Simulation summary

HSE06 run on corundum (Al2O3), Ge incorporated on the Al sublattice paired with an Al vacancy, charge 0, spin 1, about C1 symmetry, nucleus: Al with 6 O at 1.82 to 1.99 Å, 1.94 Å from the atom with the most spin (remark: the ground state is unsure) finished: ²⁷Al quadrupolar coupling constant = 3.37 MHz, nuclear quadrupole coupling asymmetry η = 0.55, spin density integrated over the atom's Voronoi cell = -0.006 electrons, spin-up minus spin-down s occupation in the atom's PAW sphere = -0.003 electrons, p contribution to the site's PAW-sphere spin magnetisation = -0.004 electrons, d-projected spin magnetization within the atom's PAW sphere = -0.001 electrons
HSE06 run on wurtzite AlN [P6_3mc], interstitial C atom, charge 0, spin 1, about Cs symmetry, nucleus: Al with 4 N at 1.92 to 1.96 Å, 2.49 Å from the atom with the most spin (remark: the ground state is unsure) finished: ²⁷Al quadrupolar coupling constant = 4.73 MHz, nuclear quadrupole coupling asymmetry η = 0.15, spin density integrated over the atom's Voronoi cell = 0.024 electrons, spin-up minus spin-down s occupation in the atom's PAW sphere = -0.001 electrons, p contribution to the site's PAW-sphere spin magnetisation = 0.003 electrons, d-projected spin magnetization within the atom's PAW sphere = 0.005 electrons